Calculated properties

Compound & Space group & Theory & Result \\
\hline
Ca1 Co1 N1 P1 & P4/nmm, No. 129 & DFT-r2SCAN & unscreened intraband plasma energy 2.83 eV; lowest bare plasma energy over all polarisations 2.39 eV; lowest plasmon energy ħω_pl 17.55 eV; absorptance averaged over the solar spectrum in the opaque limit 68 %; light transmittance τ$_{v}$ of a 10 nm layer 53 %; hyperbolic spectral bandwidth Δ(ħω) 0.00 eV \\
Al2 Ga1 Zn2 & C2/m, No. 12 & DFT-r2SCAN & unscreened intraband plasma energy 9.98 eV; lowest bare plasma energy over all polarisations 8.74 eV; lowest plasmon energy ħω_pl 14.07 eV; Q$_{LSP}$ (−ε′/ε″) at 633 nm 1.8; absorptance averaged over the solar spectrum in the opaque limit 11 %; light transmittance τ$_{v}$ of a 10 nm layer 10 % \\
Al2 In1 Pt9 & P4/mmm, No. 123 & DFT-r2SCAN & unscreened intraband plasma energy 4.34 eV; lowest bare plasma energy over all polarisations 3.71 eV; lowest plasmon energy ħω_pl 20.86 eV; absorptance averaged over the solar spectrum in the opaque limit 40 %; light transmittance τ$_{v}$ of a 10 nm layer 11 %; hyperbolic spectral bandwidth Δ(ħω) 0.00 eV \\
Sc4AsTe3 & I4/mmm & DFT-r2SCAN & unscreened intraband plasma energy 3.93 eV; lowest bare plasma energy over all polarisations 1.96 eV; lowest plasmon energy ħω_pl 16.67 eV; absorptance averaged over the solar spectrum in the opaque limit 58 %; light transmittance τ$_{v}$ of a 10 nm layer 58 %; hyperbolic spectral bandwidth Δ(ħω) 0.08 eV \\
Ge1 In1 Rh2 Sr1 & P4/nmm, No. 129 & DFT-r2SCAN & unscreened intraband plasma energy 4.09 eV; lowest plasmon energy ħω_pl 12.96 eV; Q$_{LSP}$ (−ε′/ε″) at 633 nm 0.40; absorptance averaged over the solar spectrum in the opaque limit 40 %; light transmittance τ$_{v}$ of a 10 nm layer 32 %; hyperbolic spectral bandwidth Δ(ħω) 0.00 eV \\
Ag2 Pd2 Y3 & Cmmm, No. 65 & DFT-r2SCAN & unscreened intraband plasma energy 4.25 eV; lowest bare plasma energy over all polarisations 3.76 eV; lowest plasmon energy ħω_pl 11.14 eV; Q$_{LSP}$ (−ε′/ε″) at 633 nm 0.35; absorptance averaged over the solar spectrum in the opaque limit 42 %; light transmittance τ$_{v}$ of a 10 nm layer 42 % \\
Al3 Ca2 Mg1 & R$\bar{3}$m, No. 166 & DFT-r2SCAN & unscreened intraband plasma energy 5.79 eV; lowest bare plasma energy over all polarisations 4.75 eV; lowest plasmon energy ħω_pl 12.39 eV; Q$_{LSP}$ (−ε′/ε″) at 633 nm 0.48; absorptance averaged over the solar spectrum in the opaque limit 33 %; light transmittance τ$_{v}$ of a 10 nm layer 28 % \\
Cu1 Sb2 Yb1 & P4/nmm, No. 129 & DFT-r2SCAN & unscreened intraband plasma energy 4.18 eV; lowest bare plasma energy over all polarisations 2.60 eV; Q$_{LSP}$ (−ε′/ε″) at 633 nm 0.73; absorptance averaged over the solar spectrum in the opaque limit 39 %; light transmittance τ$_{v}$ of a 10 nm layer 55 %; absorptive part ε$_{2}$ of the interband dielectric function averaged from 800 to 2500 nm 42 \\
Ag9 Ca2 In1 & R$\bar{3}$m, No. 166 & DFT-r2SCAN & unscreened intraband plasma energy 4.87 eV; lowest bare plasma energy over all polarisations 4.80 eV; lowest plasmon energy ħω_pl 8.82 eV; Q$_{LSP}$ (−ε′/ε″) at 633 nm 1.8; absorptance averaged over the solar spectrum in the opaque limit 22 %; light transmittance τ$_{v}$ of a 10 nm layer 40 % \\
Al1 Au1 Ba1 Sr1 & R3m, No. 160 & r2SCAN+rVV10 & unscreened intraband plasma energy 2.88 eV; lowest bare plasma energy over all polarisations 2.01 eV; lowest plasmon energy ħω_pl 8.00 eV; Q$_{LSP}$ (−ε′/ε″) at 633 nm 0.80; absorptance averaged over the solar spectrum in the opaque limit 38 %; light transmittance τ$_{v}$ of a 10 nm layer 49 % \\
Y3Ru4Ga4 & I-43m & DFT-r2SCAN & unscreened intraband plasma energy 2.37 eV; lowest plasmon energy ħω_pl 13.30 eV; absorptance averaged over the solar spectrum in the opaque limit 44 %; light transmittance τ$_{v}$ of a 10 nm layer 30 %; absorptive part ε$_{2}$ of the interband dielectric function averaged from 800 to 2500 nm 44 \\
As1 Se4 Ti1 & C2/m, No. 12 & r2SCAN+rVV10 & unscreened intraband plasma energy 2.98 eV; lowest bare plasma energy over all polarisations 1.42 eV; lowest plasmon energy ħω_pl 7.42 eV; absorptance averaged over the solar spectrum in the opaque limit 59 %; light transmittance τ$_{v}$ of a 10 nm layer 45 %; hyperbolic spectral bandwidth Δ(ħω) 0.30 eV \\
La2Pt3Sb & Fmmm & DFT-r2SCAN & unscreened intraband plasma energy 1.73 eV; lowest bare plasma energy over all polarisations 1.59 eV; lowest plasmon energy ħω_pl 12.24 eV; absorptance averaged over the solar spectrum in the opaque limit 46 %; light transmittance τ$_{v}$ of a 10 nm layer 26 %; hyperbolic spectral bandwidth Δ(ħω) 0.00 eV \\
Ag1 Cl8 Pb2 Sr1 & P2/m, No. 10 & r2SCAN+rVV10 & unscreened intraband plasma energy 1.51 eV; lowest bare plasma energy over all polarisations 0.16 eV; lowest plasmon energy ħω_pl 1.25 eV; threshold photon energy ħω_ib for interband absorption 1.65 eV; photon-energy span of the clear window above the plasmon 0.41 eV; absorptance averaged over the solar spectrum in the opaque limit 84 % \\
As4 Ni3 Pt1 Y2 & P$\bar{4}$m2, No. 115 & DFT-r2SCAN & unscreened intraband plasma energy 3.98 eV; lowest bare plasma energy over all polarisations 3.41 eV; lowest plasmon energy ħω_pl 17.75 eV; absorptance averaged over the solar spectrum in the opaque limit 44 %; light transmittance τ$_{v}$ of a 10 nm layer 27 %; hyperbolic spectral bandwidth Δ(ħω) 0.00 eV \\
La1 Pd4 Sr1 & F$\bar{4}$3m, No. 216 & DFT-r2SCAN & unscreened intraband plasma energy 3.63 eV; lowest plasmon energy ħω_pl 7.96 eV; Q$_{LSP}$ (−ε′/ε″) at 633 nm 0.11; absorptance averaged over the solar spectrum in the opaque limit 45 %; light transmittance τ$_{v}$ of a 10 nm layer 29 %; absorptive part ε$_{2}$ of the interband dielectric function averaged from 800 to 2500 nm 27 \\
C4 N1 Ti8 & R$\bar{3}$m, No. 166 & DFT-r2SCAN & unscreened intraband plasma energy 2.38 eV; lowest bare plasma energy over all polarisations 1.79 eV; Q$_{LSP}$ (−ε′/ε″) at 633 nm 0.06; absorptance averaged over the solar spectrum in the opaque limit 48 %; light transmittance τ$_{v}$ of a 10 nm layer 33 %; absorptive part ε$_{2}$ of the interband dielectric function averaged from 800 to 2500 nm 34 \\
Ag1 Sr2 Zn2 & C2/m, No. 12 & DFT-r2SCAN & unscreened intraband plasma energy 3.39 eV; lowest bare plasma energy over all polarisations 2.54 eV; lowest plasmon energy ħω_pl 4.53 eV; photon-energy span of the clear window above the plasmon 0.00 eV; Q$_{LSP}$ (−ε′/ε″) at 633 nm 1.2; absorptance averaged over the solar spectrum in the opaque limit 28 % \\
CaLa2YSb4 & P2/m & r2SCAN+rVV10 & unscreened intraband plasma energy 2.56 eV; lowest bare plasma energy over all polarisations 2.41 eV; lowest plasmon energy ħω_pl 13.92 eV; absorptance averaged over the solar spectrum in the opaque limit 63 %; light transmittance τ$_{v}$ of a 10 nm layer 51 %; hyperbolic spectral bandwidth Δ(ħω) 0.00 eV \\
Ni2 Pd1 V1 & I4/mmm, No. 139 & DFT-r2SCAN & unscreened intraband plasma energy 3.91 eV; lowest bare plasma energy over all polarisations 3.39 eV; lowest plasmon energy ħω_pl 10.90 eV; Q$_{LSP}$ (−ε′/ε″) at 633 nm 0.01; absorptance averaged over the solar spectrum in the opaque limit 33 %; light transmittance τ$_{v}$ of a 10 nm layer 8 % \\
Pd2Pt3Cu4 & C2/m & DFT-r2SCAN & unscreened intraband plasma energy 4.16 eV; lowest bare plasma energy over all polarisations 3.66 eV; Q$_{LSP}$ (−ε′/ε″) at 633 nm 0.59; absorptance averaged over the solar spectrum in the opaque limit 30 %; light transmittance τ$_{v}$ of a 10 nm layer 22 %; hyperbolic spectral bandwidth Δ(ħω) 0.00 eV \\
Ca2 Mg6 Zn1 & C2/m, No. 12 & DFT-r2SCAN & unscreened intraband plasma energy 4.59 eV; lowest bare plasma energy over all polarisations 4.05 eV; lowest plasmon energy ħω_pl 10.25 eV; Q$_{LSP}$ (−ε′/ε″) at 633 nm 1.7; absorptance averaged over the solar spectrum in the opaque limit 21 %; light transmittance τ$_{v}$ of a 10 nm layer 34 % \\
C2 Mn4 P1 Zn1 & P$\bar{6}$m2, No. 187 & DFT-r2SCAN & unscreened intraband plasma energy 2.40 eV; lowest bare plasma energy over all polarisations 1.79 eV; lowest plasmon energy ħω_pl 15.90 eV; absorptance averaged over the solar spectrum in the opaque limit 46 %; light transmittance τ$_{v}$ of a 10 nm layer 20 %; hyperbolic spectral bandwidth Δ(ħω) 0.00 eV \\
Ag1 Br3 H4 N1 & P$\bar{4}$m2, No. 115 & DFT-r2SCAN & unscreened intraband plasma energy 3.11 eV; lowest plasmon energy ħω_pl 2.21 eV; photon-energy span of the clear window above the plasmon 2.55 eV; Q$_{LSP}$ (−ε′/ε″) at 633 nm 0.33; absorptance averaged over the solar spectrum in the opaque limit 60 %; light transmittance τ$_{v}$ of a 10 nm layer 89 % \\
Al1 Gd1 Ni1 & P$\bar{6}$2m, No. 189 & DFT-r2SCAN & unscreened intraband plasma energy 3.30 eV; lowest bare plasma energy over all polarisations 2.59 eV; lowest plasmon energy ħω_pl 14.39 eV; Q$_{LSP}$ (−ε′/ε″) at 633 nm 0.02; absorptance averaged over the solar spectrum in the opaque limit 41 %; light transmittance τ$_{v}$ of a 10 nm layer 23 % \\
La3Ga2Ge3 & I4cm & DFT-r2SCAN & unscreened intraband plasma energy 2.04 eV; lowest bare plasma energy over all polarisations 1.88 eV; lowest plasmon energy ħω_pl 13.66 eV; absorptance averaged over the solar spectrum in the opaque limit 45 %; light transmittance τ$_{v}$ of a 10 nm layer 23 %; hyperbolic spectral bandwidth Δ(ħω) 0.00 eV \\
Fe2 Ge2 Sc1 & I4/mmm, No. 139 & DFT-r2SCAN & unscreened intraband plasma energy 3.78 eV; lowest bare plasma energy over all polarisations 3.69 eV; lowest plasmon energy ħω_pl 17.36 eV; Q$_{LSP}$ (−ε′/ε″) at 633 nm 0.08; absorptance averaged over the solar spectrum in the opaque limit 46 %; light transmittance τ$_{v}$ of a 10 nm layer 30 % \\
Mo2 Pd3 & I4/mmm, No. 139 & DFT-r2SCAN & unscreened intraband plasma energy 4.95 eV; lowest bare plasma energy over all polarisations 4.67 eV; lowest plasmon energy ħω_pl 9.18 eV; Q$_{LSP}$ (−ε′/ε″) at 633 nm 0.45; absorptance averaged over the solar spectrum in the opaque limit 30 %; light transmittance τ$_{v}$ of a 10 nm layer 16 % \\
La2 Pd6 Si3 & P$\bar{6}$2m, No. 189 & DFT-r2SCAN & unscreened intraband plasma energy 3.13 eV; lowest bare plasma energy over all polarisations 3.07 eV; lowest plasmon energy ħω_pl 13.35 eV; Q$_{LSP}$ (−ε′/ε″) at 633 nm 0.03; absorptance averaged over the solar spectrum in the opaque limit 44 %; light transmittance τ$_{v}$ of a 10 nm layer 24 % \\
PtTe5 & C2/m & r2SCAN+rVV10 & unscreened intraband plasma energy 4.78 eV; lowest bare plasma energy over all polarisations 2.73 eV; lowest plasmon energy ħω_pl 17.88 eV; Q$_{LSP}$ (−ε′/ε″) at 633 nm 1.2; absorptance averaged over the solar spectrum in the opaque limit 22 %; light transmittance τ$_{v}$ of a 10 nm layer 27 % \\
Bi2 Mo1 Zr6 & P$\bar{6}$2m, No. 189 & DFT-r2SCAN & unscreened intraband plasma energy 2.36 eV; lowest bare plasma energy over all polarisations 1.86 eV; lowest plasmon energy ħω_pl 16.84 eV; absorptance averaged over the solar spectrum in the opaque limit 43 %; light transmittance τ$_{v}$ of a 10 nm layer 22 %; hyperbolic spectral bandwidth Δ(ħω) 0.00 eV \\
ScZr & Cmcm & DFT-r2SCAN & unscreened intraband plasma energy 3.58 eV; lowest bare plasma energy over all polarisations 3.19 eV; lowest plasmon energy ħω_pl 14.67 eV; absorptance averaged over the solar spectrum in the opaque limit 42 %; light transmittance τ$_{v}$ of a 10 nm layer 15 %; hyperbolic spectral bandwidth Δ(ħω) 0.00 eV \\